[r2SCAN+rVV10] 2H-tungsten(IV) selenide: G = 38 GPa, Young's modulus = 92 GPa; vs experiment: WSe2 (P63/mmc): Young's modulus 258.6 GPa (monolayer)
[HSE06 + SOC] GaAs0.4375Sb0.5625/Al0.25Ga0.75As0.5Sb0.5 on InP(001): Ec(Al0.25Ga0.75As0.5Sb0.5) - Ec(GaAs0.4375Sb0.5625) = 0.177 eV, Ev(GaAs0.4375Sb0.5625) - Ev(Al0.25Ga0.75As0.5Sb0.5) = 0.190 eV, theoretical energy gap of GaAs0.4375Sb0.5625 = 0.693 eV, theoretical energy gap of Al0.25Ga0.75As0.5Sb0.5 = 1.06 eV
[r2SCAN+rVV10] P4/mmm PdHg(101) on Pnnm RuSb2(110), fit 2 (remark: this method failed a lab check: work of separation): work of separation W_sep = 1.34 J m-2
[HSE06] GdZnSbO in P4/nmm: theoretical minimum direct band gap = 1.05 eV, theoretical electronic band gap Eg with SOC included = 0.78 eV
[HSE06 + SOC] junction between AlAs and In0.5625Al0.1875Ga0.25As on a (001) AlAs0.8125Sb0.1875 substrate: Ec(In0.5625Al0.1875Ga0.25As) - Ec(AlAs) = -0.419 eV, Ev(AlAs) - Ev(In0.5625Al0.1875Ga0.25As) = -0.499 eV, theoretical energy gap of AlAs = 1.84 eV, theoretical energy gap of In0.5625Al0.1875Ga0.25As = 0.927 eV
[r2SCAN+rVV10 with HSE06 band edges] ZrNBr on GeH (remark: this method failed a lab check: barrier for holes): Ev(GeH) - Ev(ZrNBr) = 1.89 eV
[r2SCAN+rVV10] LaSF(001) grown on InP(110): work of separation W_sep = 0.788 J m-2, shortest interatomic distance across the interface = 2.65 Å, interface dipole = -0.315 eV
[r2SCAN+rVV10] Pt(111) on top of BeO(10−10) (wurtzite structure): interface spacing = 2.32 Å
[r2SCAN+rVV10] WSTe/Mo0.5W0.5S2 vdW heterojunction: interlayer binding energy = 18.2 meV/Å², interlayer separation = 3.70 Å, interface dipole = -0.112 eV
[r2SCAN+rVV10] Ca2Al2O5(010) grown on tetragonal HfO2(100): work of separation W_sep = 2.08 J m-2, shortest interatomic distance across the interface = 1.75 Å, interface dipole = 0.381 eV
[r2SCAN+rVV10 with HSE06 band edges] Ta(111) contact to monolayer MoTe2 (remark: this method failed a lab check: a barrier's change between two contacts, against spectra): electron Schottky barrier = 0.652 eV, hole Schottky barrier = 0.724 eV
[r2SCAN+rVV10] Bi(0001) grown on cubic TaN(100): work of separation W_sep = 0.819 J m-2, shortest interatomic distance across the interface = 2.92 Å, Φ(Bi) − Φ(TaN) = 0.945 eV
[r2SCAN+rVV10 with HSE06 band edges] P-3m1 Ta2C(01-11) on Fm-3m MgO(100) (remark: this method failed a lab check: a barrier's change between two metals on one substrate): electron Schottky barrier = 3.02 eV, hole Schottky barrier = 3.67 eV
[r2SCAN+rVV10] MgNi2O3 in Immm: D_calc = 5.82 g/cm³, energy relative to competing phases = 9 meV atom⁻¹, cohesion energy = 5.19 eV/atom
[r2SCAN+rVV10] Cmcm YGe(111) on P42/mnm MgTa2O6(101): shortest interatomic distance across the interface = 2.13 Å, interface dipole = -0.0565 eV
[r2SCAN+rVV10 with HSE06 band edges] monoclinic Al2O3(100) on top of Cs2O(10-14): Ev(Al2O3) - Ev(Cs2O) = -2.98 eV, Ec(Al2O3) - Ec(Cs2O) = 1.39 eV
[r2SCAN+rVV10] BN/WSTe vdW heterojunction: interlayer binding energy = 17.4 meV/Å², interlayer separation = 3.72 Å, interface dipole = -0.165 eV
[r2SCAN+rVV10] Al(111) grown on Ir4Si5(10-1): work of separation W_sep = 2.63 J m-2, shortest interatomic distance across the interface = 2.38 Å, Φ(Al) − Φ(Ir4Si5) = -0.661 eV
[r2SCAN+rVV10] ZrC(100) contact to monolayer SnS2 (remark: the sheet didn't stay whole): work per unit area to rigidly separate the interface = 1.03 J m-2, interface distance d = 2.73 Å, contact work function = 4.05 eV, ΔE_vac on adding the sheet = 1.07 eV
[r2SCAN+rVV10] CF/WTeS vdW heterojunction: interlayer binding energy = 15.6 meV/Å², interlayer separation = 3.00 Å
[r2SCAN+rVV10] NbFeSb(100) grown on Pb2ZrTiO6(110) [perovskite (100)]: work of separation W_sep = 1.79 J m-2, shortest interatomic distance across the interface = 1.97 Å, interface dipole = 0.758 eV
[r²SCAN] MnFe2Co3 in No. 123: magnetization M = 2.33 μB/atom
[r2SCAN+rVV10] BeGeAs2(102) surface in No. 122: surface energy γ = 1.12 J m-2
[r2SCAN+rVV10 with HSE06 band edges] Gd2BiO2(101)/BaSi2O5(100) (remark: this method failed a lab check: a barrier's change between two metals on one substrate; 4f levels left out): electron Schottky barrier = 1.69 eV, hole Schottky barrier = 4.99 eV